DFT results

At the r²SCAN molecular dynamics level, the recoil ejection of O from the surface of Cu2O(111) surface without adsorbates (O sitting 0.01 Å below the top atom, 3-fold coordinated to substrate Cu, one run after a 7.197 eV kick straight out along the normal, lateral cell area 1.24 nm², 0 K) shows a net upward shift of the oxygen atom 5.94 fs into the trajectory of 0.54 Å, a net upward shift of the oxygen atom 12.99 fs into the trajectory of 1.06 Å, a net upward shift of the oxygen atom 23.17 fs into the trajectory of 1.59 Å, a net upward shift of the oxygen atom 34.65 fs into the trajectory of 2.02 Å, a net upward shift of the oxygen atom 51.74 fs into the trajectory of 2.54 Å and a net upward shift of the oxygen atom 72.74 fs into the trajectory of 3.07 Å.